Simulation summary

Q: What does hybrid DFT (HSE06) give for Lu2Hf2O7 (space group Cmmm)?
A: The theoretical E_g (direct) is 3.28 eV and the mass per unit volume is 9.83 g cm⁻³.
Experiment gives Lu2Hf2O7 (disordered fluorite, Fm-3m) a density of 9.4 g/cm³ (approximate value).

Task: estimate the hybrid DFT (HSE06) result for tetragonal AgMn₂FeSe₄ (space group I4̄).
Answer: theoretical E_g (direct) 1.57 eV